Calculated properties

crystal & space group & theory & result \\
\hline
orthorhombic CoHf$_{6}$N$_{4}$ & Cmcm, orthorhombic & r2SCAN & states at Fermi level with spin-orbit coupling 0.32 per eV per atom; cohesive energy with spin-orbit coupling 6.95 eV/atom \\
tetragonal Ca$_{2}$Rh$_{4}$PtSb$_{3}$ & P-4m2, tetragonal & r2SCAN & states at Fermi level with spin-orbit coupling 0.75 per eV per atom \\
La2PtAu & P21/m & r2SCAN & states at Fermi level with spin-orbit coupling 0.74 per eV per atom \\
orthorhombic Sr$_{3}$Cu$_{2}$Sn$_{7}$ & Cmmm, orthorhombic & r2SCAN & states at Fermi level with spin-orbit coupling 0.36 per eV per atom \\
trigonal Hf$_{2}$Ni$_{6}$Ge & P-3m1, trigonal & r2SCAN & states at Fermi level with spin-orbit coupling 0.61 per eV per atom \\
monoclinic Y$_{4}$SbPSe$_{2}$ & P2/m, monoclinic & r2SCAN+rVV10 & states at Fermi level with spin-orbit coupling 0.37 per eV per atom \\
orthorhombic PtAuGa & Imm2, orthorhombic & r2SCAN & states at Fermi level with spin-orbit coupling 0.34 per eV per atom \\
tetragonal BaSc$_{2}$Sb$_{2}$O & P4/mmm, tetragonal & r2SCAN+rVV10 & states at Fermi level with spin-orbit coupling 0.15 per eV per atom \\
Nb12Sn3Bi & Pmmm & r2SCAN & states at Fermi level with spin-orbit coupling 1.30 per eV per atom \\
monoclinic Ni$_{2}$PtTe$_{6}$ & C2/m, monoclinic & r2SCAN+rVV10 & states at Fermi level with spin-orbit coupling 0.49 per eV per atom \\
SrAu8Bi3 & R3m & r2SCAN & states at Fermi level with spin-orbit coupling 0.31 per eV per atom \\
tetragonal Mg$_{5}$Au$_{4}$Sn & P4/mmm, tetragonal & r2SCAN & states at Fermi level with spin-orbit coupling 0.29 per eV per atom \\
RhPtZn & Pm & r2SCAN & states at Fermi level with spin-orbit coupling 0.68 per eV per atom; cohesive energy with spin-orbit coupling 4.29 eV/atom \\
Ni2PdSn & Fm-3m & r2SCAN & states at Fermi level with spin-orbit coupling 0.56 per eV per atom \\
monoclinic Y$_{2}$Pt$_{3}$Al$_{9}$ & C2/c, monoclinic & r2SCAN & states at Fermi level with spin-orbit coupling 0.27 per eV per atom; cohesive energy with spin-orbit coupling 4.90 eV/atom \\
tetragonal Hf$_{2}$MnCo$_{5}$B$_{2}$ & P4/mbm, tetragonal & r2SCAN & states at Fermi level with spin-orbit coupling 0.26 per eV per atom; cohesive energy with spin-orbit coupling 5.56 eV/atom \\
tetragonal Zr$_{12}$IrIn$_{3}$ & P4/mmm, tetragonal & r2SCAN & states at Fermi level with spin-orbit coupling 0.95 per eV per atom \\
orthorhombic La$_{2}$Al$_{3}$Sn & Pmm2, orthorhombic & r2SCAN & states at Fermi level with spin-orbit coupling 0.41 per eV per atom \\
monoclinic Li$_{3}$U$_{2}$ZrS$_{6}$ & C2/m, monoclinic & r2SCAN & states at Fermi level with spin-orbit coupling 0.32 per eV per atom \\
tetragonal Ti$_{3}$Pd$_{3}$Au$_{2}$ & P4/mmm, tetragonal & r2SCAN & states at Fermi level with spin-orbit coupling 0.74 per eV per atom \\
monoclinic Ba$_{2}$InSbAs & P2$_{1}$/m, monoclinic & r2SCAN+rVV10 & states at Fermi level with spin-orbit coupling 0.52 per eV per atom \\
YBi2 & I4/mcm & r2SCAN+rVV10 & states at Fermi level with spin-orbit coupling 0.49 per eV per atom \\
Sc5HfPd4 & P4/mmm & r2SCAN & states at Fermi level with spin-orbit coupling 0.71 per eV per atom \\
monoclinic IrPd$_{2}$Ga$_{8}$ & C2/m, monoclinic & r2SCAN & states at Fermi level with spin-orbit coupling 0.32 per eV per atom \\